{"compound": "hcp Ru(0001) / 4 atomic planes of hcp Ti(0001) / CsCl-type RuAl(110) junction", "system": "bottom layer first, near-coincidence cell with 12, 10 and 6 surface unit cells, strain no more than 3.7%, twist angles between neighbouring crystals' close-packed directions θ_1 = 27°, θ_2 = 21°", "method": "r2SCAN meta-GGA", "remark": "an idealized interface", "interlayer spacing (between the Ti and the upper RuAl) [Å]": 2.27, "shortest Ti-Al distance (between the Ti and the upper RuAl) [Å]": 2.62, "shortest Ti-Ru distance (between the Ti and the upper RuAl) [Å]": 2.32}